DFT results

Q: What does AM05 give for rhombohedral KNbO₃ (space group R3m) ((112̄0) plane strained biaxially by +2.4%)?
A: The energy relative to the unstrained cell is 10.59 meV/atom and the mean in-plane stress, positive in tension is 5.144 GPa.

Task: estimate the r²SCAN+D4 result for the sodium lithium calcium phosphide Na₂Li₂CaP₂ (space group R3̄m) (-1.6% strain applied along the [11̄00] axis).
Answer: mean electronic relative permittivity 6.515 and long-wavelength refractive index (mean over directions) 2.552

Task: estimate the DFT (r2SCAN) result for In₂Al₅As₄P₃ (space group R3m) ((0001) plane strained biaxially by -1%).
Answer: volume 23.0 Å³/atom

Q: What does hybrid DFT (HSE06) give for the lutetium indium gallium nitride Lu₂In₃Ga₃N₈ (space group P3m1) (in the Sc₂In₃Ga₃N₈ lattice)?
A: The calculated smallest direct gap is 1.790 eV.

Task: estimate the GFN1-xTB (tight binding) result for GeSi₂ (space group I4₁/amd) (-1% strain applied along the [100] axis).
Answer: energy relative to the unstrained cell 0.810 meV/atom and uniaxial stress, positive in tension -1.132 GPa

Q: What does PET-OMAD-S (machine-learned potential) give for Ga₂AlBN₄ (space group P4̄2m) ((001) plane strained biaxially by +1.5%)?
A: The mean lattice thermal conductivity at 300 K is 68.67 W/(m K), the lattice thermal conductivity across the c axis at 300 K is 74.80 W/(m K), the lattice thermal conductivity along the c axis at 300 K is 56.41 W/(m K) and the mean lattice thermal conductivity at 300 K with a single isotope of each element is 73.82 W/(m K).

Q: What does DFT (r2SCAN) give for L10 CoPt (space group P4/mmm) (-1% uniaxial strain along [001])?
A: The lowest optical phonon at the zone centre (negative if imaginary) is 159.8 cm⁻¹.

Task: estimate the r²SCAN+rVV10 result for ordered Sn₀.₂₅Ge₀.₇₅S (space group P3m1) (remark: doubtful: it relaxed to a cell whose proportions differ from the given one's by over 8%).
Answer: formation energy -0.31 eV/atom

Q: What does DFT (PBEsol) give for Na2TiTeO6 (space group R3) (-2.4% biaxial strain in the (0001) plane, other dimensions held)?
A: The energy relative to the unstrained cell is 13.99 meV/atom and the mean in-plane stress, positive in tension is -7.803 GPa.

Q: What does DFT (PBEsol) give for GeSi2C3 (space group Cm) (+2% biaxial strain in the (001) plane, other dimensions held)?
A: The mean distance to the nearest neighbour is 1.785 Å, the shortest distance from Si to its first shell of neighbours is 1.938 Å and the longest distance from Si to its first shell of neighbours is 1.964 Å.

Q: What does DFT (r2SCAN) give for the lanthanum lutetium cobalt silicide LaLuCo₂Si₂ (space group Imma) (-2.4% strain applied along the [100] axis) (remark: doubtful: two programs disagree under PBEsol)?
A: The uniaxial stress, positive in tension is -5.309 GPa.

Q: What does DFT (PBEsol) give for Na2AgCl3 (space group Immm)?
A: The electron effective mass is 0.37 m_e.

Q: What does HISS give for In₃GaAsSb₃ (space group R3m) (remark: doubtful: the gap is so narrow that the bands may be inverted)?
A: The electron effective mass is 0.03 m_e.

Q: What does DFT (PBEsol) give for full-Heusler TaFe₂Al (space group Fm3̄m) ((110) plane strained biaxially by +1.6%)?
A: The lowest optical phonon at the zone centre (negative if imaginary) is 201.9 cm⁻¹, the mean lattice thermal conductivity at 300 K is 23.21 W/(m K) and the mean lattice thermal conductivity at 300 K with a single isotope of each element is 23.44 W/(m K).

Task: estimate the HSE06+D3(BJ) result for LuScCCl₂ (space group P2/m).
Answer: electron effective mass 0.55 m_e

Q: What does r²SCAN+rVV10 give for intermetallic MoFeCoPb (space group F4̄3m)?
A: The volume is 14.5 Å³/atom.